With HSE06, we obtain for YGaH4F2 (I4/mmm) a theoretical Eg of 3.27 eV.
Calculations on AlB2N2P (P3m1, trigonal) with M06-SX yield a theoretical Eg of 1.66 eV.
With rev-vdW-DF2, we obtain for AlNi5Se2 (I4/mmm, tetragonal) (+2.25% biaxial (001) strain at constant perpendicular cell length) a density of states N(E) averaged over approximately EF ± 0.2 eV of 0.605 states/eV per atom, a strain energy per atom of 6.979 meV atom⁻¹ and a ⟨σ∥⟩ (tension positive) of 3.307 GPa.
Calculations on Cr2PtB2 (Immm) with MACE-MPA-0 (machine-learned potential) (remark: not the ground state) yield a cell volume per atom of 10.2 Å^3/atom.
Calculations on RhThAs (P-43m, cubic) with TM yield a density of states N(E) averaged over approximately EF ± 0.4 eV of 0.931 states/eV per atom and an energy relative to the ordered F-43m structure of 584.3 meV atom⁻¹.
With rVV10, we obtain for C7H5NO5 (P-1, triclinic) ((001)-plane biaxial strain: +1.5%) a directional harmonic mean hole mass ⟨1/mh*⟩⁻¹ of 4.829 m0, a strain energy per atom of 0.388 meV atom⁻¹ and a ⟨σ∥⟩ (tension positive) of 0.416 GPa.
With WC, we obtain for Zn4RhY (F-43m, cubic) a directional harmonic mean hole mass ⟨1/mh*⟩⁻¹ of 0.136 m0.
With r2SCAN, we obtain for VMgCl6 (R-3, rhombohedral) a calculated density of 2.741 g/cm3, an average nearest-neighbor distance ⟨dNN⟩ of 2.341 Å, a lattice parameter along the a axis of 6.061 Å, a lattice parameter c of 16.45 Å and a mean distance between the chlorine site and the 2 closest atoms of 2.411 Å.
Calculations on ScBN2 (P21/m, monoclinic) with HSE06+D3(BJ) (remark: doubtful: it includes the strain energy of another functional's geometry) yield an E_form of -0.56 eV per atom.
With DD-r²SCANH, we obtain for NaB6C (Amm2, orthorhombic) ((001)-plane biaxial strain: +3%) (remark: doubtful: the k-points may have missed a band edge, or a crossing of bands) a theoretical Eg of 2.46 eV.
Calculations on Pb3SnIn2Fe6 (Imm2, orthorhombic) (9 GPa) with HSE12 (remark: not the ground state) yield a theoretical Eg of 0.00 eV.
With mBJ, we obtain for AgBaPSe4 (I-4, tetragonal) (remark: doubtful) a directional harmonic mean hole mass ⟨1/mh*⟩⁻¹ of 2.468 m0.
Calculations on BaSrCo4P8 (P4/mmm) (+3% biaxial strain in the (001) plane) with PBEsol+DMFT yield a maximum long-time d-shell magnetic moment in the paramagnetic phase of 0.209 μB, a maximum short-time (τ = 0) d-shell moment of 1.375 μB and a quasiparticle mass enhancement of 1.308.
With HSE06, we obtain for MoIn2O6 (I-42m, tetragonal) a C33 of 249.5 GPa, a C44 of 43.11 GPa, a ν (Hill average) of 0.352, a speed of sound (longitudinal, polycrystalline) of 6.016 km/s, a polycrystalline shear wave velocity of 2.871 km/s and a Debye temperature from elastic constants of 410.4 K.
Calculations on AlScPt2Ga2 (P-3m1) with HSE06 yield a theoretical Eg of 0.00 eV.
Calculations on WTeO6 (R-3, rhombohedral) with HSEsol yield a theoretical Eg of 3.30 eV.
With RPA@PBEsol, we obtain for ZrTiCo2 (P4/mmm) (P4/mmm order with 33% unlike pairs) (remark: doubtful: it includes the strain energy of another functional's geometry) an energy relative to the ordered Fm-3m structure of 9.436 meV atom⁻¹.
With PBEsol, we obtain for CaBa2Se2F2 (P-4m2, tetragonal) an arithmetic mean of the Voigt and Reuss shear moduli of 18.79 GPa, a VRH-averaged elastic modulus E of 49.50 GPa, a C11 of 82.16 GPa, a C12 of 20.13 GPa and a C13 of 33.38 GPa.
With HSE06, we obtain for InAu2SeS2 (Cc, monoclinic) (remark: doubtful: it includes the strain energy of another functional's geometry) an E_form of -0.21 eV per atom.
Calculations on Ni2PtRu6 (P-3m1, trigonal) (using the Fe6PtNi2 cell parameters) with PBEsol+SOC yield a density of states N(E) averaged over approximately EF ± 0.2 eV of 1.124 states/eV per atom.
Calculations on AlSrBr6 (Fm-3m, cubic) with LDA yield a cell volume per atom of 38.6 Å^3/atom.
Calculations on AlFeCr7Ta3 (P3m1, trigonal) with SevenNet-0 (machine-learned potential) (remark: without LO-TO splitting) yield a highest phonon wavenumber at q = 0 (without LO–TO splitting) of 315 cm^-1.
With LDA (VWN), we obtain for Ni5Si (Cmmm, orthorhombic) (non-spin-polarized) (remark: doubtful: it includes the strain energy of another functional's geometry) a ΔE relative to the ferromagnetic (FM) start of -3.46 meV per Ni atom.
With Stillinger-Weber (force field), we obtain for Zn3Cd2STe4 (R3m, rhombohedral) (shear strain of +4.5% between the [1-100] and [11-20] directions) a strain energy per atom of 3.699 meV atom⁻¹ and a tangential stress of 0.947 GPa.